Calculated properties

formula	space group	functional	result
GeClF	P2_13, No. 198	DFT (r2SCAN)	mass density 3.06 g/cm³; formation energy with respect to competing phases 67 meV per atom
Mo3FeCa2O12	I4_1/a, No. 88	DFT (r2SCAN)	mass density 4.64 g/cm³; formation energy with respect to competing phases 48 meV per atom; E_coh 5.76 eV atom⁻¹
MoReS3Cl	P-1	r2SCAN+rVV10	mass density 6.04 g/cm³; formation energy with respect to competing phases 37 meV per atom; E_coh 4.91 eV atom⁻¹
MnY2O5	C2/m, No. 12	DFT (r2SCAN)	mass density 5.07 g/cm³; formation energy with respect to competing phases 32 meV per atom; E_coh 6.41 eV atom⁻¹
NaPrGeTeS2	P3m1	r2SCAN+rVV10	mass density 4.53 g/cm³; formation energy with respect to competing phases 80 meV per atom
VMg2P3N8	R3, No. 146	DFT (r2SCAN)	mass density 3.17 g/cm³; formation energy with respect to competing phases 44 meV per atom; E_coh 4.91 eV atom⁻¹
Ho2CsTe3	P-6m2, No. 187	DFT (r2SCAN)	mass density 6.57 g/cm³; formation energy with respect to competing phases 14 meV per atom; D(EF) 0.35 per eV per atom
TaTi3Hf3CoO16	P1, No. 1	r2SCAN+rVV10	mass density 7.79 g/cm³; formation energy with respect to competing phases 48 meV per atom; E_coh 7.17 eV atom⁻¹
BiYBa2O6	C2/m, No. 12	DFT (r2SCAN)	mass density 7.00 g/cm³; formation energy with respect to competing phases -92 meV per atom; E_coh 5.43 eV atom⁻¹
InNb2Zr2	I4/mmm, No. 139	DFT (r2SCAN)	mass density 7.69 g/cm³; formation energy with respect to competing phases 53 meV per atom; E_coh 5.47 eV atom⁻¹; D(EF) 1.00 per eV per atom
WAsS2	P3, No. 143	r2SCAN+rVV10	mass density 6.40 g/cm³; formation energy with respect to competing phases 18 meV per atom; E_coh 5.07 eV atom⁻¹
Sr2InO4H3	R3m, No. 160	DFT (r2SCAN)	mass density 3.87 g/cm³; formation energy with respect to competing phases 99 meV per atom; E_coh 4.28 eV atom⁻¹